| Crystal | Symmetry | Case | Functional | Remark | Result |
|---|---|---|---|---|---|
| Y/Al co-doped CaTiO3 perovskite (6 Y replacing Ca and 6 Al replacing Ti per 8 f.u.) | - | one stress-free SQS supercell, Pm symmetry, apc ≤ bpc ≤ cpc | LDA | not checked against measurements; the perovskite cell's tilts and polarity may come from its cation order | avg. ∠M–X–M (X = anion linking MX₆ octahedra) 151.9 deg; maximum deviation of the cell angles from 90° 1.6 deg |
| Pd5Bi2 intermetallic | No. 12 | crystal structure from r²SCAN, cell edges b, c, a in order of increasing length | GGA-PBEsol | - | resistivity × mean free path (constant MFP, based on direction-averaged conductivity) 19.1 ×10⁻¹⁶ Ω m² |
| clean RuAl(110) surface | - | surface Ru atom (bonded to 6 Al and 4 Ru, and to N and Al of the adsorbate; 0.2 Å above the adsorbate-free surface's top heavy atom; one of 2 alike) beside intact adsorbed Al(NMe2)3, adsorbate coverage of 1.00 per nm² | r2SCAN on r2SCAN+rVV10 geometries | - | ground-state Bader charge of Ru -1.67 e; q_Bader(Ru) with the core hole (hole charge included) -1.46 e |
| rs-AlN with 33.3 cation% Yb | - | zero pressure, one Al32Yb16N48 SQS | GGA-PBEsol | the same calculation in r2SCAN+rVV10 missed its lab check | relative energy (wurtzite phase = 0) 189.4 meV per formula unit |
| amorphous 1:1:2 indium-gallium-zinc oxide | - | Ga atom (bonded to 4 O at 1.81 to 1.88 Å), defect-free quenched configuration #3 | HSE06 on r2SCAN geometries | such values missed their lab check; a learned potential made the glass | nuclear quadrupole coupling constant C_Q of ⁷¹Ga 17.1 MHz |
| coincidence interface of Si-terminated CoSi2(111) with two sheets of graphene | - | lattice-matched at 3:7 surface cells with a 10.9° twist, mismatch strain of 0.1% and 0.1% taken up by graphene | RPBE+D4 | the same calculation in r2SCAN missed its lab check; an idealized interface | interfacial work of adhesion 0.39 J m⁻² |
| an O vacancy near the interface of amorphous Al2O3 on amorphous InGaZnO4 | - | 1.4 Å into the amorphous Al2O3 from interface 2, total charge +2, reaction: H in the O vacancy + H on a nearby anion → the vacancy + H2 | HISS | one path at one site in one model; the end differs between HSE06 and r2SCAN; not checked against measurements | backward barrier 0.50 eV |
| the reaction BH2OC(CH3)(CHC(CH3)(O))* → BHOC(CH3)(CHC(CH3)(O))* + H* on Cu(111) | - | - | rev-vdW-DF2 | - | length of the breaking B-H bond in the transition state 1.86 Å; imaginary frequency of the transition state (magnitude, rigid slab) 661 cm⁻¹; net Bader charge of the adsorbate at the transition state -0.43 e; ZPE(TS) − ZPE(reactant state) -0.11 eV |
| amorphous In-Zn oxide (In:Zn = 1:3) | - | O atom (bonded to 4 Zn; 2.54 Å from the defect) at an O vacancy holding one H (charge -1; as H on metal; the missing O was bonded to 4 Zn; nearest metals Zn at 1.3 Å, Zn at 1.7 Å, Zn at 1.7 Å, Zn at 2.8 Å and In at 3.3 Å) | r²SCAN | such values missed their lab check; a learned potential made the glass; it may ionize in a larger cell; metals trap two of the electrons, and in HSE06 such forms are almost never as stable as charge +1; includes a lasting rearrangement of the glass | C_Q (e²qQ/h) of ¹⁷O -1.74 MHz; η (EFG) 0.49 |
| amorphous hydrogenated silicon carbide (a-SiC:H) containing 42 at.% hydrogen (Si40C44H60 model) | - | reaction Si-H + H2 → Si-H + H2 of one molecule with one Si-H bond, at one 1.5 Å bond picked for a low product, with the attacked Si bonded to 1 H and 3 C, and the leaving H to 1 Si, in the product | r2SCAN+rVV10 | the glass is a bond-switching model | Si–H attack distance (target atom to the attacking atom of the molecule) 1.50 Å |
| t-HfO2 (110) slab in vacuum (P42/nmc, 6 cation layers) | - | indexed with a = 3.6 Å, b = 3.6 Å, c = 5.2 Å, clean slab biaxially strained by +3%, symmetry fixed | HSE06 on r2SCAN+rVV10 geometries | not checked against measurements | bulk energy difference ΔE (equally strained parent crystal minus unstrained monoclinic P21/c) 223.6 meV per cation |
| a-InGaO (In:Ga = 2:1) | - | O atom (bonded to 3 In; to 2 In and 1 Ga without the defect; 2.82 Å from the defect) at interstitial H (charge -1; as a hydroxyl; nearest metals Ga at 2.4 Å, In at 2.7 Å, In at 2.8 Å, In at 2.8 Å and In at 3.2 Å) | r²SCAN | such values missed their lab check; a learned potential made the glass; it may ionize in a larger cell; metals trap two of the electrons, and in HSE06 such forms are almost never as stable as charge +1 | C_Q (e²qQ/h) of ¹⁷O 6.06 MHz; η (EFG) 0.29 |
| a-GaZnO (Ga:Zn = 5:1) | - | O atom (neighbours Ga at 1.78 Å (which has 3 O), Ga at 1.90 Å (5 O), Ga at 2.00 Å (5 O); 3.18 Å from the defect) at an O vacancy (charge +1; the missing O was bonded to 2 Ga and 1 Zn; nearest metals Ga at 1.9 Å, Ga at 1.9 Å, Zn at 2.6 Å, Ga at 3.1 Å and Ga at 3.3 Å) | LAK on r2SCAN geometries | not checked against measurements; a learned potential made the glass; this form is never the stable one in HSE06 | one-third of the trace of the ¹⁷O hyperfine tensor -30.4 MHz; ¹⁷O hyperfine coupling Axx (smallest-magnitude principal value) -18.2 MHz; principal ¹⁷O HFCC (middle in magnitude) -18.6 MHz; principal ¹⁷O HFCC (largest in magnitude) -54.5 MHz |
| gas-phase reaction between SiHCl3 and SiH3 yielding SiHCl2 and SiH3Cl by abstraction | - | - | transition-state theory with Eckart tunneling on PBE0-D3(BJ)//ωB97X-D3(BJ) | - | base-10 logarithm of the limiting high-pressure rate constant k∞ in cm³ molecule⁻¹ s⁻¹ at 100 °C -22.1; base-10 logarithm of the limiting high-pressure rate constant k∞ in cm³ molecule⁻¹ s⁻¹ at 200 °C -20.3; base-10 logarithm of the limiting high-pressure rate constant k∞ in cm³ molecule⁻¹ s⁻¹ at 300 °C -19.0; base-10 logarithm of the limiting high-pressure rate constant k∞ in cm³ molecule⁻¹ s⁻¹ at 400 °C -18.1 |
| amorphous In-Ga-Zn oxide (In:Ga:Zn = 3:1:2) | - | Zn atom (bonded to 4 O; 3.43 Å from the defect) at an O vacancy (charge +2; the missing O was bonded to 1 In and 3 Zn; nearest metals Zn at 2.2 Å, In at 2.3 Å, Zn at 2.5 Å, Zn at 2.5 Å and Zn at 3.4 Å) | r²SCAN | such values missed their lab check; a learned potential made the glass | ⁶⁷Zn quadrupole coupling constant (C_Q) 25.6 MHz; η (EFG) 0.26 |
| methylated amorphous SiO2 (a model of SiOCH), with 2.8 Si-CH3 and 1.4 OH per nm² | - | reaction C8H18O3P* + H2 → OctPO3H2 + H* at a full inhibitor layer of octylphosphonic acid (bound by OctPO3H2 + OH* → PC8H18O3* + H2O; 0.7 per nm²), 1.45 nm² cell, gas at 10 Pa | transition-state theory on ωB97M-V//r2SCAN+rVV10 | r2SCAN+rVV10 missed its lab check on layers' densities and losses; crowded by its periodic images; one patch of a glass that a learned potential made; the slab may have a lower form | activation energy for reaction out of the adsorbed state from the Arrhenius equation at 250 °C 1.70 eV; log10 of the forward rate constant from the adsorbed state (s⁻¹) at 250 °C -5.7; decadic logarithm of the reverse reaction rate constant, k in s⁻¹, at 250 °C 7.3; log10 of the reactive sticking coefficient at 250 °C -18.0 |